Calculated properties

clean (110) surface of molybdenum, surface Mo atom (bonded to 10 Mo, and to O of the adsorbate; 0.1 Å above the adsorbate-free surface's top heavy atom; one of 2 alike) beside the adsorbed product of the step OMe* → O* + CH3* (earlier: OMe is adsorbed alone), surface coverage 0.89 nm⁻² / RPBE ΔSCF on r²SCAN+rVV10 geometries (remark: the product may have lower forms) / Mo 3d5/2 binding energy (referenced to the Fermi level, calibrated to one measured line): 227.99 eV / Mo 3d5/2 binding energy shift relative to the substrate peak: 0.10 eV